formula  space group  system  theory  remark  result
aqueous cleavage of the Si-N bond of Si(NH2)3-NH2 (a cluster model of silicon nitride) by HO2⁻ (keeping its O-O bond)  -  3 extra explicit H2O, [etchant] = 1 M, associative pathway  DLPNO-CCSD(T)/CBS//B3LYP-D4 plus ωB97M-V/SMD solvation  this method missed its lab check  Gibbs free energy of association of the separated reactants into the reactant complex at 25 °C 19.2 kJ/mol; ΔG of TS1 for Si-O bond formation at 25 °C with respect to the separate reactants 52.2 kJ/mol; free-energy difference at 25 °C (first intermediate, an adduct, minus separated reactants) 35.5 kJ/mol; relative free energy at 25 °C of the adduct formed as the second intermediate, with the sum of the isolated reactants set to zero 11.9 kJ/mol; Gibbs energy ΔG at 25 °C of the third intermediate (an adduct) referenced to infinitely separated reactants 15.0 kJ/mol; ΔG(separated reactants → Si-N cleavage TS3) at 25 °C 20.0 kJ/mol
InGaZnO4 in the amorphous state  -  reaction Zn-O + H2O → Zn-OH + H-O of one molecule with one Zn-O bond, at one 2.05 Å bond picked for a low transition state, with the attacked Zn bonded to 4 O, and the leaving O to 2 Ga and 2 Zn at angles of 99°, 113° and 126° to the bond, at the transition state  r2SCAN+rVV10  a learned potential made the glass; other bonds change too  internuclear distance r between the attacked zinc and the leaving oxygen 2.97 Å; distance from the molecule-derived O to the attacked Zn site 1.89 Å; separation between the incoming molecule's O and the transferred H 1.45 Å; O(leaving)–H(transferred) distance 1.04 Å
bare Si(100) p(2×2) surface with tilted dimers  -  C atom (in C8H24N4Ta; bonded to 3 H and N; one of 8 alike) of reacted Ta(NMe2)5 (split into C6H18N3Ta (on Si) and 2 × C2H6N (on Si)), adsorption density 0.85 nm⁻²  r2SCAN on r2SCAN+rVV10 geometries  other products may be lower  ground-state Bader charge of C 0.30 e; C Bader charge (core-hole state, incl. hole charge) -0.76 e; increase in the adsorbate's Bader electron population with the core hole (an overestimate of the charge transfer) 0.32; highest minus lowest initial-state C 1s core-level shift (CLS) among like atoms 1.09 eV
cubic Cu  Fm-3m, No. 225  aluminum on the copper sublattice at the γ_us configuration for (110) slip by 1/2[1-10]  RPBE on r2SCAN geometries  not checked against measurements  segregation energy at the site closest to the fault plane (negative = bound) 0.009 eV; E_seg at the most stable site near the fault, negative for binding -0.073 eV
reaction Ni(iPr-dad)2(g) + Al(CH3)3(g) → NiAl(s) + 5 CH3CCH(g) + 4 HCN(g) + 17/2 H2(g)  -  iPr-dad: 1,4-diisopropyl-1,4-diazabutadiene  RPBE//rev-vdW-DF2  this method missed its lab check, putting depositions too far uphill  reaction energy without zero-point or thermal corrections 14.76 eV; reaction Gibbs energy at 200 °C with all gaseous species at partial pressures of 1 bar 1.47 eV; reaction Gibbs energy at 300 °C with all gaseous species at partial pressures of 1 bar -0.81 eV; reaction Gibbs energy at 400 °C with all gaseous species at partial pressures of 1 bar -3.09 eV
a-HfO2 (6.7 OH/nm²)  -  surface Hf atom (bonded to 6 O, and to O of the adsorbate; 3.2 Å below the adsorbate-free surface's top heavy atom) beside intact adsorbed SiMe3(OEt), adsorption density 0.84 nm⁻²  HSE06 ΔSCF on r2SCAN+rVV10 geometries  its lab check passed, but had no case like this; one small patch, and a learned potential made the glass; its calibration, in a metal, may not carry over; less sure for a transition metal in a compound  Hf 4f7/2 XPS binding energy referred to the vacuum level of the surface before adsorption and calibrated to a single measured peak 20.84 eV
gas-phase dissociative ionization e⁻ + BCl3(NCMe) → BCl3⁺ + MeCN + 2 e⁻  -  NCMe: acetonitrile  PBE0-D3(BJ)//ωB97X-D3(BJ)  not checked against measurements  0 K thermochemical limit for the reaction 11.63 eV
α-AlF3(01-12) plus one AlF3 unit  -  reaction Al* + 3 F* + 2 Al(CH3)3(g) → 3 AlF(CH3)2(g) at the added Al atom (originally bonded to 5 F), simulation cell with a 1.92 nm² cross-section parallel to the surface  ωB97M-V//r2SCAN+rVV10  r2SCAN+rVV10 missed its lab check on which materials etch  overall reaction energy per atom removed 2.76 eV
Ru(C2H4)F4(ads) on RuAl(100) with Al termination  -  -  rev-vdW-DF2  -  minimum adsorbate–surface Ru–Al distance 2.83 Å; minimum adsorbate–surface F–Al distance 1.77 Å; adsorbate Ru–C bond length 2.19 Å; length of the C–C bond in the adsorbed state 1.39 Å; longest Ru–F bond in the adsorbed species 2.13 Å
the gas-phase dissociation FeCl(CO)4⁻ → FeCl(CO)3⁻ + CO  -  -  ωB97M-V//ωB97X-D3(BJ)  not checked against measurements; the double hybrid and the other functionals disagree  ΔE_diss(0 K) 0.63 eV
ligand-exchange pathway from TaF5 + AlCl3 to TaClF4 + AlCl2F in the gas phase  -  -  collision-limit rate theory on ωB97M-V//ωB97X-D3(BJ)  not checked against measurements; no saddle was found, and the real rate may be far lower; the pair may be trapped as a complex  decadic logarithm of an upper limit on the probability that a collision results in reaction at 100 °C in the high-pressure limit -0.5; decadic logarithm of an upper limit on the probability that a collision results in reaction at 200 °C in the high-pressure limit -0.3; decadic logarithm of an upper limit on the probability that a collision results in reaction at 300 °C in the high-pressure limit -0.3; decadic logarithm of an upper limit on the probability that a collision results in reaction at 400 °C in the high-pressure limit -0.2
gas-phase dissociative ionization e⁻ + SiH2(OtBu) → SiH2⁺ + OtBu + 2 e⁻  -  -  PBE0-D3(BJ)//ωB97X-D3(BJ)  not checked against measurements  0 K thermochemical limit for the reaction 12.74 eV
amorphous multicomponent oxide with In, Ga and Zn cations in a mole ratio of 5:1:6  -  O atom (bonded to 1 In and 3 Zn; 3.93 Å from the defect) at an O vacancy (charge 0; the missing O was bonded to 2 In and 2 Zn; nearest metals In at 1.4 Å, Zn at 2.2 Å, Zn at 2.6 Å, Zn at 2.6 Å and In at 2.7 Å)  HSE06 on r2SCAN geometries  such values missed their lab check; a learned potential made the glass  C_Q(¹⁷O) 2.66 MHz
the reaction MoOF3* → MoOF2* + F* on Mo(321)  -  -  RPBE//rev-vdW-DF2  this method puts whole depositions too far uphill  reaction energy at infinite separation of the adsorbed species -0.96 eV
a-Si3N4 with 4.3 NH2/nm² and 4.3 NH/nm²  -  (cyclopentadienyl)tris(dimethylamido)hafnium adsorbed on a full inhibitor layer of butanal (bound by butanal → C4H8O*; 0.9 per nm²), cell footprint 1.16 nm²  transition-state theory on rev-vdW-DF2//r2SCAN+rVV10  not checked against measurements; one patch of a glass that a learned potential made; the slab has a lower form; with estimated vibrations  Arrhenius activation energy E_a,des for desorption of the intact molecule, T = 250 °C 0.87 eV; 150 °C rate constant for desorption as the intact molecule, as log10(k/s⁻¹) 8.7; 250 °C rate constant for desorption as the intact molecule, as log10(k/s⁻¹) 10.7; 350 °C rate constant for desorption as the intact molecule, as log10(k/s⁻¹) 12.1
adsorbed I atoms on the Si-terminated RhSi(011) facet, MnP prototype, axis order b < a < c  -  1.58 nm² of surface per periodic cell  r2SCAN+rVV10//rev-vdW-DF2  not checked against measurements  average formation energy per adsorbate at a coverage of 0.6 nm⁻², relative to gas-phase I2 -1.55 eV; average formation energy per adsorbate at a coverage of 2.5 nm⁻², relative to gas-phase I2 -1.59 eV; average formation energy per adsorbate at a coverage of 3.8 nm⁻², relative to gas-phase I2 -1.61 eV; average formation energy per adsorbate at a coverage of 5.1 nm⁻², relative to gas-phase I2 -1.59 eV; average formation energy per adsorbate at a coverage of 6.3 nm⁻², relative to gas-phase I2 -1.52 eV; average formation energy per adsorbate at a coverage of 7.6 nm⁻², relative to gas-phase I2 -1.45 eV
wurtzite ZnO with Se on 4.17% of the anion sites  -  stress-free, Zn48O46Se2 cell  r²SCAN  not checked against measurements  lattice constant a 3.264 Å; lattice constant c 5.261 Å
gaseous W(CO)5(thf)  -  thf: tetrahydrofuran  ωB97M-V//PBE0-D3(BJ)  -  electronic ground-state spin multiplicity 1
rutile-phase TiO2 containing 2 Al in place of Ti and 1 vacant O site per 8 formula units  -  most energetically favorable configuration examined, (001) film with -1% biaxial misfit strain, symmetry Cm, ideal rutile parent-cell axes a ≤ b  PBEsol on r2SCAN+rVV10 geometries  not checked against measurements  a-axis Born effective charge averaged over the O atoms -2.58 e; average Z*_bb(O) -2.58 e; avg. O Born effective charge (BEC, cc component) -3.02 e
gaseous CI⁻  -  triplet, anion of: iodomethylidyne radical  r2SCAN-D4//ωB97X-D3(BJ)  the singlet is spin-contaminated, so the true gap is probably about twice this  triplet-to-singlet electronic energy change 0.34 eV
gaseous SnMe3F⁻  -  doublet, anion of: fluorotrimethyltin  ωB97X-D3(BJ)  the ion is at best metastable  E_ZPE 2.902 eV
gas-phase reaction In(hfac) → In + hfac  -  hfac: hexafluoroacetylacetonato  a collision-limit estimate on ωB97M-V//PBE0-D3(BJ)  not checked against measurements; spin-orbit coupling is treated only roughly  log10 of the upper-bound first-order rate constant (s⁻¹) in the high-pressure limit at 200 °C -27.9; log10 of the upper-bound first-order rate constant (s⁻¹) in the high-pressure limit at 300 °C -20.0; log10 of the upper-bound first-order rate constant (s⁻¹) in the high-pressure limit at 400 °C -14.4
H in the symmetric tilt Σ3(112)/[1-10] GB of fcc Al  -  one impurity atom per 0.78 nm²  PBEsol  only its sign in r2SCAN was checked against measurements  change in ideal work of separation per segregant atom, Rice-Wang thermodynamic model, segregant remaining at its as-fractured site (negative if embrittling) -0.26 eV
CH2 on Ir(111)  -  -  optB88-vdW//rev-vdW-DF2  the same calculation in rev-vdW-DF2 missed its lab check; some starts fell apart, so it may be short-lived  formation energy relative to CH4(g) and H2(g) 0.69 eV
hydroxylated (0001) surface of α-quartz SiO2 with 9.7 geminal silanol groups nm⁻²  -  etch step (*O)2Si(OH)2 + HCl(g) → (*O)SiCl(OH)2 + *OH (HCl breaking the Si-O back bond), simulation cell with a 1.44 nm² cross-section parallel to the surface  transition-state theory on rev-vdW-DF2//r2SCAN+rVV10  r2SCAN+rVV10 missed its lab check on barriers  log10 of the rate of passing over the activation barrier in s⁻¹ per available site, gas reactant at 1 Torr, 25 °C -25.1; log10 of the rate of passing over the activation barrier in s⁻¹ per available site, gas reactant at 1 Torr, 250 °C -13.4; log10 of the rate of passing over the activation barrier in s⁻¹ per available site, gas reactant at 1 Torr, 600 °C -7.1; log10 of the kinetic constant in s⁻¹ for the adsorbed molecule passing over the barrier at 25 °C -18.8; log10 of the kinetic constant in s⁻¹ for the adsorbed molecule passing over the barrier at 250 °C -5.9
amorphous multicomponent oxide with In, Ga and Zn cations in a mole ratio of 2:1:2  -  O atom (bonded to 1 In, 1 Ga and 1 Zn at 1.82 to 2.06 Å), defect-free, melt-quenched sample 1  HSE06 on r2SCAN geometries  such values missed their lab check; a learned potential made the glass; the sign means little, as η is near 1  C_Q(¹⁷O) 5.30 MHz
gaseous Al(iPr)Cl  -  name: chloro(isopropyl)aluminium  CCSD(T)//ωB97X-D3(BJ)  not checked against measurements  vertical ionization energy 7.49 eV; vertical electron affinity 1.26 eV; EA_ad 1.64 eV; vertical detachment energy of the anion 1.95 eV
surface-hydroxylated α-Al2O3(0001) with bridge-bonded OH at an areal density of 15.3 nm⁻²  -  band of the Hf-O stretch of O bonded to C and Hf (mixed with the motion of the slab's own bonds; one mode per cell) at the reacting site after the step O-H* + Hf(OMe)4 → O-Hf(OMe)3* + MeOH, cell covering 1.4 square nanometres  r2SCAN+rVV10  not checked against measurements; the product may have lower forms; less sure, as it couples to atoms that were held  absolute IR intensity A per cell (E-field perpendicular to the surface) 7.9 km/mol
non-crystalline In-Zn oxide of metal composition In:Zn = 1:1  -  In atom (bonded to 4 O and 1 H; to 5 O without the defect; 1.90 Å from the defect) at interstitial H (charge -1; as H on metal; nearest metals In at 1.7 Å, In at 1.9 Å, In at 2.7 Å, In at 2.8 Å and In at 3.4 Å)  r²SCAN  not checked against measurements; a learned potential made the glass; usually not the lowest form at this charge; without the cell's charged background, about 0.2 eV higher per unit of positive charge; with the core hole its sign may differ  initial-state In 1s core-level binding energy shift relative to the In average in the defect-free film 0.39 eV; In 1s binding energy shift without final-state effects, relative to the same atom in the absence of the defect 0.30 eV
interstitial O in a non-crystalline In-Ga-Zn mixed oxide (In:Ga:Zn = 3:2:1 by moles of metal)  -  at a site where it rests at charge 0 as a peroxide ion, with O bonded to Ga at 1.93 Å, In at 2.28 Å, and O bonded to In at 2.25 Å, Fermi level at the conduction band minimum, against ½O2  HSE06  a learned potential made the glass; not checked against measurements, and a related check on crystals missed; one site in one model  formation energy in charge state -2 -0.79 eV
single ruthenium atom on the (110) face of tungsten  -  -  r2SCAN+rVV10  this method missed its lab check on metal adatoms  adsorption energy relative to the free atom (negative = bound) -6.701 eV
GaN  -  Mn_Ga, defect density 1e20 cm-3, -1 charge state, 5 unpaired spins, electron-phonon scattering not included  r2SCAN + T-matrix and Boltzmann transport  this method missed its lab check on dopants that give free carriers; the defect's scattering is probably a little low; leaves out scattering by the defect's spin or reorientation  300 K lattice thermal conductivity k_⊥c 170 W/m·K; κ_L ∥ c at 300 K 171 W/m·K